First-principles data

crystal & space group & case & theory & remark & result \\
\hline
SnGeSi4 & I-4m2 & - & HSE06 & - & unit-cell parameter a 3.995 Å; unit-cell edge length c 17.05 Å; ρ 3.705 g/cm3; avg. NN distance rNN 2.418 Å; smallest separation between two non-hydrogen atoms 2.383 Å \\
Au3 Lu3 Sb4 & #220 & Lu-site Sc (ScLu), 1 of 12 replaced & r2SCAN & - & energy of substitution 0.37 eV \\
Ca3 Hf4 Sb8 Sr1 & #166 & - & PET-OMat-S (machine-learned potential) & - & Debye temperature from elastic constants 214.4 K \\
Al1 B6 Fe6 Ga2 & #12 & - & r2SCAN & - & magnetic moment per atom 0.60 μB per atom \\
double perovskite Ca2FeOsO6 & #14 & neutral Ca-on-Fe antisite defect (CaFe), 40 atoms per supercell & PBEsol & doubtful: the moment doesn't fit the electron count, so bands are partly filled on this k-mesh & M_tot per cell 12.89 μ_B; maximum atom-resolved spin moment 3.604 μ_B \\
Cu3 Pd1 Sr4 & #6 & - & PET-MAD-S 1.6 (machine-learned potential) & - & Voigt–Reuss–Hill shear modulus 16.04 GPa; Hill Young's modulus EH 40.57 GPa; highest Γ-point phonon frequency of the simulation cell 186.0 1/cm; formation energy referenced to the R-3m phases of SrCu and SrPd -35.98 meV per atom; Voigt-Reuss-Hill Poisson ratio ν_VRH 0.265; polycrystalline longitudinal elastic wave velocity vl 3.440 km s⁻¹ \\
S6 Sn2 Te1 & #162 & 2D form, number of layers: 1 & HSE06+D3 & - & calculated energy gap 1.79 eV \\
Ge1 Ni6 Pt1 & #187 & neutral N at an interstitial site (N_i), 24 atoms per supercell & optPBE-vdW & - & electronic DOS in a window of about ±0.4 eV centered on the Fermi energy 1.328 states/eV per atom; M_tot per cell 0.001 μ_B; maximum atom-resolved spin moment 0.000 μ_B \\
(11-20) Fe1 Mn1 Ni2 surface & #160 & slab thickness = 3.7 Å & PBEsol & - & calculated energy gap 0.00 eV \\
KAs2 & C2/m & (010) surface, 10.9 Å film & r²SCAN+D3(BJ)-ATM & - & electron affinity χ 3.10 eV \\
N6 Ti1 Zr5 & #12 & Zr-site Hf (HfZr) (site 1 of 3), 1 of 15 replaced & HSE06 & - & electronic DOS in a window of about ±0.4 eV centered on the Fermi energy 0.323 states/eV per atom \\
As1 Cs1 Mn1 & #129 & Mn-site Sb (SbMn), 1 of 8 replaced & r2SCAN & - & maximum atom-resolved spin moment 4.225 μ_B \\
Cd5 Mg1 Se2 Te4 & #156 & neutral Cd vacancy (VCd) (site 5 of 5), 36 atoms per supercell & PBEsol & doubtful: the moment doesn't fit the electron count, so bands are partly filled on this k-mesh & calculated max. energy gap near EF 0.701 eV; calculated HOMO-LUMO gap 0.000 eV \\
Ge3 Ni5 & #193 & - & LDA & - & electronic DOS in a window of about ±0.4 eV centered on the Fermi energy 0.427 states/eV per atom \\
SrPtZn & P63/mmc & Mg substituting for Zn, 1 in 8 & r2SCAN & - & unit-cell parameter a 4.378 Å; unit-cell edge length c 8.618 Å; mean dopant–neighbour distance over the 3 closest atoms 2.579 Å; lattice volume change on a per-atom basis 0.997 % \\
Ca1 Sb2 Ti1 & #166 & Ti-site Zr (ZrTi), 1 of 7 replaced & PBEsol & - & energy of substitution -0.56 eV \\
(100) Al1 V5 surface & #65 & slab thickness = 6.4 Å & HSE12s & - & workfunction 5.13 eV \\
ordered HgTe0.5S0.5 & #1 & - & r²SCANh & - & calculated energy gap 1.29 eV \\
Al2 C2 Hf5 Zr1 & #38 & - & HSE06 & doubtful: it includes the strain energy of another functional's geometry & formation energy from the elements -0.70 eV per atom \\
Mn4 Si1 V3 & #166 & Si-site Pb (Pb_Si), 1 of 4 replaced & r2SCAN & doubtful & energy of substitution 3.75 eV \\
Cs1 Li2 O4 Rb1 Si1 & #2 & - & SevenNet-0+D3(BJ) (machine-learned potential) & - & formation energy from the elements -2.32 eV per atom \\
Al3 Ni1 Ti2 & - & thin film exposing the (10-10) face, thickness ≈ 9 Å, indices referred to the ordered cell, Pt substituted for the outermost Al & WC & doubtful & workfunction 3.94 eV \\
Cu1 H2 K1 & #122 & - & LDA & - & calculated energy gap 2.31 eV \\
(100) Ga1 In2 Se1 Te2 surface & #107 & slab thickness = 6.3 Å & HISS & doubtful: it includes the strain energy of another functional's geometry & surface energy per unit area 0.24 J/m^2 \\